Simulation summary

Within rev-vdW-DF2, solid Lu(bipy)(C6H9O2)3 (C6H9O2 has SMILES CCC(=O)C=C(C)[O-]) (molecular crystal, space group P21/c, 4 formula units per primitive cell, hypothetical packing copied from the Er analogue) is found to have a density of 1.659 g/cm³ and a lattice constant along the unique axis of 22.787 Å.
Within rev-vdW-DF2, solid Cr(C11H11)2 (C11H11 has SMILES Cc1ccc(C)[c-]2cccc12) (molecular crystal, Cc (No. 9), 4 formula units in the primitive cell) is found to have a density of 1.366 g/cm³ and a lattice constant along the unique axis of 18.150 Å.
Randomly placed Mg atoms on Ru sites in Ru (space group P63/mmc) (12.0 per 100 lattice sites) was studied in GGA-PBEsol, where its density equals 11.2 g/cm³ and its volume change from the perfect crystal with as many sites (uncertain by 0.5 points or more) equals 2.5 %.